Computed values

crystalline SiO2 in the α-cristobalite form, (101) face, with 4.9 F atoms/nm², ligand transfer F* + BI3 → I* + BFI2, which hands I to a top Si atom (originally bonded to 3 O and 1 F), 1.63 nm² surface cell
functional: ωB97M-V//r2SCAN+rVV10 with a CCSD(T) cluster correction
remark: not checked against measurements
E_ads before reaction (negative = bound): -0.43 eV
ΔE_rxn (separated reactants → separated products): 0.08 eV
final-state energy before desorption, relative to the separated reactants: -0.33 eV
ΔE_des of the gaseous product: 0.40 eV